compound; symmetry; case; functional; remark; energy of formation [eV]
orthorhombic As5 In6 P1; C222; neutral As vacancy (V_As) (site 3 of 3), supercell size: 24 atoms, reference: pure elements; SevenNet-0 (machine-learned potential); -; 1.62
HfSiO4; Pmn21; neutral O interstitial, 48-atom cell, from the pure elements; GGA-PBE; doubtful: it includes the strain energy of another functional's geometry; 1.95
PtSSe; P21/m; neutral Pt vacancy, 24-atom cell, from the pure elements; PBE+D3(BJ); -; 2.78
spinel cobalt gallate; -; neutral Ga vacancy (V_Ga), supercell size: 28 atoms, reference: pure elements; GGA-PBEsol; doubtful: it includes the strain energy of another functional's geometry; 4.87
trigonal C1 Hf1 N1 Zr1; P3m1; neutral C-on-N antisite defect (C_N), supercell size: 36 atoms, reference: pure elements; GGA-PBEsol; -; 2.34
trigonal C1 Ge3; P3m1; neutral Ge vacancy (V_Ge) (site 6 of 6), 32-atom simulation cell, C-rich chemical potentials; PET-OMAD-S (machine-learned potential); -; 0.74
cubic germanium(IV) nitride; I-43d; neutral Ge vacancy (V_Ge), 28-atom simulation cell, N-rich chemical potentials; PBE+D3; doubtful: it includes the strain energy of another functional's geometry; 6.72
tetragonal Co1 Fe1; P4/mmm; neutral Fe-on-Co antisite defect (Fe_Co), biaxially strained by -3.6% in the (001) plane, supercell of 32 atoms, cobalt-rich; GGA-PBEsol; -; 0.02
Bi2Sb2Se3Te3; Cm; neutral O interstitial, 30-atom cell, from the pure elements; r2SCAN+D3(BJ); doubtful: it includes the strain energy of another functional's geometry; -0.66
rhombohedral Bi2 Ge1 Te4; R3m; neutral Ge-on-Bi antisite defect (Ge_Bi) (site 2 of 2), supercell size: 28 atoms, reference: pure elements; DFT-LDA; doubtful: it includes the strain energy of another functional's geometry; 0.49
InAl3O6; R3; neutral Al vacancy (site 3 of 3), 40-atom cell, from the pure elements; SevenNet-0 (machine-learned potential); -; 10.70
monoclinic Al5 Zn2; C2/m; neutral Zn interstitial (Zn_i), 35-atom simulation cell, Zn-rich chemical potentials; DFT-LDA; doubtful: it includes the strain energy of another functional's geometry; 0.66
cubic C4 Si3 Sn1; P-43m; neutral Si-on-C antisite defect (Si_C), supercell size: 64 atoms, reference: pure elements; DFT-LDA; -; 2.93
rhombohedral Hg1 Se1 Te1 Zn1; R3m; neutral Hg-on-Se antisite defect (Hg_Se), supercell size: 28 atoms, reference: pure elements; GGA-PBEsol; -; 2.30
cubic C1 Hf4 N3; Pm-3m; neutral C vacancy (V_C), supercell size: 32 atoms, reference: pure elements; GGA-PBEsol; doubtful: it includes the strain energy of another functional's geometry; 1.84
orthorhombic O4 Ti1 V1; Cmmm; neutral B in an interstitial position (B_i), supercell size: 24 atoms, reference: pure elements; r2SCAN meta-GGA; doubtful: it includes the strain energy of another functional's geometry; -2.04
WSSe; -; neutral S vacancy in a sheet, 36-atom cell, from the pure elements; GGA-PBEsol; -; 3.28
monoclinic N8 Si3 Sn3; Pm; neutral Si-on-Sn antisite defect (Si_Sn) (site 2 of 3), supercell size: 28 atoms, reference: pure elements; PET-OMat-S (machine-learned potential); -; -3.80
orthorhombic Mg2 O5 Zn3; Imm2; neutral O vacancy (V_O) (site 1 of 3), supercell size: 30 atoms, reference: pure elements; MACE-MPA-0 (machine-learned potential); -; 5.32
tetragonal Ba1 Nb2 O6 Pb1; P4/mmm; neutral O vacancy (V_O) (site 2 of 2), supercell size: 30 atoms, reference: pure elements; GGA-PBE; -; 4.80
Ti2CGe MAX phase; P63/mmc; neutral Ti vacancy (V_Ti), supercell size: 32 atoms, reference: pure elements; PET-OMAD-S (machine-learned potential); -; 5.11
AlAs; I-4m2; neutral Al vacancy, under -1% of biaxial strain in the (001) plane, 32-atom cell, Al-rich; PBE+D4; doubtful: it includes the strain energy of another functional's geometry; 4.08
tetragonal In6 La1 Li1; P4/mmm; neutral In vacancy (V_In) (next to 8 In and 4 La), supercell size: 32 atoms, reference: pure elements; GGA-PBEsol; -; 0.89
trigonal hafnium diselenide; P-3m1; neutral H in an interstitial position (H_i), biaxially strained by -1.5% in the (0001) plane, supercell of 27 atoms, hafnium-rich; optB88-vdW; doubtful: it includes the strain energy of another functional's geometry; 1.18
trigonal Al3 Cu1; P-3m1; neutral Cu vacancy (V_Cu), 36-atom simulation cell, Cu-rich chemical potentials; GGA-PBEsol; -; 0.76
Hf5ZrN6; P2/m; neutral O interstitial, 24-atom cell, from the pure elements; MACE-MPA-0 (machine-learned potential); -; -0.71
rhombohedral Al4 Ga3 P7; R3m; neutral Cu in an interstitial position (Cu_i), supercell size: 42 atoms, reference: pure elements; PET-OMAD-S (machine-learned potential); -; 0.92
RuCuAl4; R-3m; neutral Cu vacancy, 24-atom cell, from the pure elements; DFT-LDA; doubtful: it includes the strain energy of another functional's geometry; 1.26
ZnO; F-43m; neutral O vacancy, 32-atom cell, Zn-rich; GGA-PBE; -; 0.83
rhombohedral Fe1 Pd1 Si4; R-3m; neutral Si vacancy (V_Si) (7-fold site), supercell size: 24 atoms, reference: pure elements; MACE-MPA-0 (machine-learned potential); doubtful: it relaxed to a cell whose proportions differ from the given one's by over 8%; 0.52
rhombohedral Ag1 In2 Li2; R3m; neutral Li-on-Ag antisite defect (Li_Ag), supercell size: 35 atoms, reference: pure elements; r2SCAN meta-GGA; -; -0.48
monoclinic C5 Si4 Sn1; Cm; neutral Si vacancy (V_Si) (site 1 of 4), supercell size: 30 atoms, reference: pure elements; SevenNet-l3i5 (machine-learned potential); -; 7.04